r²SCAN+rVV10 run on SnBiSbS4 (R3m, No. 160), nanosheet, 1 layer (remark: doubtful: it includes the strain energy of another functional's geometry) finished: energy of formation = -0.4 eV per atom
PBEsol run on orthorhombic BaCl2 (Pnma), (001) surface, 18.7 Å film finished: ionization potential = 6.6 eV
r2SCAN run on (110)-oriented zinc tin antimonide surface (I-42d, No. 122), 9.0 Å film (remark: doubtful: it includes the strain energy of another functional's geometry) finished: surface energy = 0.5 J/m²
PET-OMat-S (machine-learned potential) run on La-Sc compound La3Sc (Imm2, No. 44) finished: shear modulus (Hill average) = 11.75 GPa, Young's modulus (Hill average) = 30.86 GPa, Poisson's ratio (Hill average) = 0.313, longitudinal speed of sound in a polycrystal = 2.773 km/s, transverse speed of sound in a polycrystal = 1.447 km/s, elastic Debye temperature = 148.6 K
r2SCAN run on thenardite (Na2SO4) (Fddd), N substituting for O, 1 in 16 finished: net spin moment of the cell = 1 μB, largest spin moment on one atom = 0.459 μB
PBE+rVV10L run on BiSbTe3, neutral Te vacancy (next to 1 Bi and 2 Sb) in a sheet, 20-atom cell (remark: doubtful) finished: ionization potential = 4.7 eV
PBEsol+D3 run on AlGaN2 (aluminum gallium nitride) (P-4m2, No. 115), neutral vacant aluminum site (VAl), 32-atom cell (remark: doubtful: the cell, or its vacuum, may be too small for this result) finished: net spin moment of the cell = 1 μB, largest spin moment on one atom = 0.406 μB
PBEsol run on Sn2Ge2H, nanosheet finished: lattice constant a = 4.324 Å, height between the outermost atoms = 14.64 Å
MACE-MPA-0 (machine-learned potential) run on B2Al3P4As (R3m, No. 160), germanium substitutional on phosphorus (GeP) (site 2 of 4), 1 in 16 finished: substitution energy = 0.5 eV
PBEsol run on Pb2SnSe3 (lead tin selenide) (P-3m1, No. 164) finished: volume = 28 Å³ per atom
PBE run on LaPdRuSn2 (I-4m2) finished: volume = 23 Å³ per atom
HSE06@PBE run on (11-20)-oriented lead sulphide surface (P6_3mc, No. 186), 6.2 Å film finished: electron affinity = 3.7 eV [experiment: PbS (Fm-3m): electron affinity 4.6 eV (300 K)]
LDA run on Al5In3P3As2Sb3 (Pm, No. 6) (remark: doubtful: it includes the strain energy of another functional's geometry) finished: energy of mixing from In8P3As2Sb3 and Al8P3As2Sb3 in the Pm structure = 13.22 meV/atom
HSE06@PBE run on zirconium orthosilicate, (001) slab, about 13 Å thick finished: computed band gap = 6.3 eV
EAM (force field) run on W-Mo compound WMo2 (Cmmm, No. 65), (010)-oriented surface, 19.8 Å film finished: surface energy = 2.5 J/m²
r2SCAN run on Mg3Zn5O8 (Cm), Ga substituting for Zn (site 2 of 4), 1 in 10 finished: computed widest gap near the Fermi level = 1.961 eV, computed gap between filled and empty levels = 0.000 eV